Simulation summary

1. tungsten nitride WN [P63mc], (10-10)-oriented surface, 10.0 Å thick film: DFT (PBEsol) work function φ 4.9 eV; vs experiment: WN (phase not stated): work function 5 eV (capacitor top electrode material)
2. D0a AlCu3 (100) surface, 4.2 Å thick film: DFT (PBE) work function φ 4.6 eV
3. rutile VO2 (001) surface [P42/mnm], 7.1 Å thick film: DFT (PBE) work function φ 4.8 eV; vs experiment: VO2 (P21/c): work function 4.81 eV
4. Co, film with its surfaces parallel to the (111) planes, around 10 angstroms thick, outermost cobalt swapped out for copper: DFT (PBE) work function φ 5.0 eV
5. B20 MnSi (001) surface, 8.9 Å thick film: DFT (LDA) work function φ 4.6 eV
6. Ti8CN3 [Cmmm], (100) surface, 7.0 Å film: DFT (PBEsol) work function φ 3.5 eV
7. hexagonal close-packed Sr (10-10) surface, 14.5 Å thick film: r²SCAN+D4 work function φ 2.5 eV; vs experiment: Sr (fcc, Fm-3m): work function 2.74 eV (photoelectric)
8. PtPdSi2 [Pmn21], (100) surface, 5.3 Å film: DFT (PBEsol) work function φ 4.8 eV